DFT results

B3LYP-D4/C-PCM gives the fourth transition state in the aqueous cleavage of the Si-N bond of Si(OH)3-N(SiH3)2 (a cluster model of silicon nitride) by two HF (3 further explicit waters, etchant at 1 mol/L, its parts already together, associative path; at this point: Si-N breaks and 2 H transfers) a length of the Si–N bond to the leaving group of 2.426 Å and an absolute value of the imaginary frequency of 195 cm⁻¹. a collision-limit estimate on ωB97M-V//PBE0-D3(BJ) predicts that the gas-phase reaction Cr(CO)5(NH3) → Cr(CO)4(NH3) + CO (remark: not checked against measurements) has a log₁₀ of the upper-bound high-pressure-limit rate coefficient in s⁻¹ at 200 °C of 3.8, a log₁₀ of the upper-bound high-pressure-limit rate coefficient in s⁻¹ at 300 °C of 6.4 and a log₁₀ of the upper-bound high-pressure-limit rate coefficient in s⁻¹ at 400 °C of 8.3. HSE06 ΔSCF on r2SCAN+rVV10 geometries predicts that an O atom (bonded to Mo, and to Zr of the surface) of intact adsorbed MoO2Cl2 on bare monoclinic ZrO2(-111) (coverage 0.75 per nm²) (remark: not checked against measurements; at best metastable, as a reacted form is lower) has a ΔBE(O 1s) vs. O bonded to Mo in MoO2Cl2(g) of -2.64 eV. r2SCAN gives an added fluorine atom in amorphous TiN (in one cell, at the highest saddle of the easiest endless path, with nearby atoms Ti 1.94, Ti 2.05, N 2.16, Ti 2.25 Å away) (remark: a learned potential made the glass) a F Bader charge of -0.80 e, an estimated partial volume per F atom of 6.4 Å³, a change in the cell's magnetic moment on adding F of 1.06 μB and a max. host atom displacement (N moves most) of 1.20 Å. r2SCAN-D4//ωB97X-D3(BJ) gives cleavage of the TaH3–H bond in gas-phase TaH4 (remark: not checked against measurements) a bond dissociation energy (BDE) at 0 K of 2.94 eV. LDA gives wurtzite AlN with Sc on 33.3% of the cation sites, with the dopants confined to every second basal plane (stress-free, Al32Sc16N48 cell, uniform polarization reversal through the layered hexagonal structure) (remark: the same calculation in r2SCAN+rVV10 missed its lab check; real films switch at far lower fields) an intrinsic coercive field from the maximum slope of the switching path, forward of 11.9 MV/cm and an Ec (intrinsic, max. path slope, backward) of 11.8 MV/cm. r2SCAN gives an O atom (bonded to 1 In, 1 Ga and 1 Zn; 2.08 Å from the defect) at an O vacancy (charge +2; the missing O was bonded to 1 In, 1 Ga and 1 Zn; nearest metals Ga at 2.3 Å, Zn at 2.4 Å, In at 2.5 Å, Ga at 2.7 Å and Zn at 3.2 Å) in amorphous In-Ga-Zn oxide (In:Ga:Zn = 1:3:6) (remark: such values missed their lab check; a learned potential made the glass) a ¹⁷O quadrupole coupling constant (C_Q) of 5.18 MHz and an EFG asymmetry parameter η of 0.34. PBEsol on HSE06 geometries gives a phosphorus-for-oxygen substitution (PO) in B1 magnesium monoxide (charge 0, spin 1/2, about D3d symmetry, nucleus: O with 6 Mg at 2.06 to 2.15 Å, 3.08 Å from the atom with the most spin, mean of 6 alike) an isotropic ¹⁷O hyperfine constant A_iso of 2.03 MHz, a ¹⁷O dipolar hyperfine coupling T (A∥ = a_iso + 2T) of -0.03 MHz, a ¹⁷O quadrupolar coupling constant CQ of 1.15 MHz and a spin density integrated over the atom's Voronoi cell of -0.002 electrons. HSE06 on r2SCAN geometries gives an In atom (bonded to 5 O; 3.87 Å from the defect) at an O vacancy (charge 0; the missing O was bonded to 3 Ga; nearest metals Ga at 1.5 Å, Ga at 1.7 Å, Ga at 2.3 Å, Ga at 3.1 Å and Zn at 3.1 Å) in amorphous In-Ga-Zn-O (In:Ga:Zn = 1:4:1) (remark: such values missed their lab check, which had only other elements; a learned potential made the glass) a QCC C_Q for In-115 of -102 MHz. r2SCAN-D4//ωB97X-D3(BJ) gives the capture of a free electron by vapor-phase PtCl(CO)2 with dissociation to PtCl(CO)⁻ + CO (remark: not checked against measurements) a 0 K thermochemical limit for the reaction of -2.26 eV. HSE06 predicts that S atom adsorbed on the surface of a freestanding 1T-SnS2 monolayer (remark: not checked against measurements) has a binding energy of the free neutral atom to the sheet (positive if bound) of 1.90 eV. B2GP-PLYP-D3(BJ)//ωB97X-D3(BJ) gives the gas-phase ion-pair formation e⁻ + Hacnac → CH3NHC(CH)CH3⁺ (rearranged) + CH3CO⁻ + e⁻ (parent molecule: 4-methylamino-3-penten-2-one) (remark: not checked against measurements) a 0 K thermochemical limit for the reaction of 8.95 eV.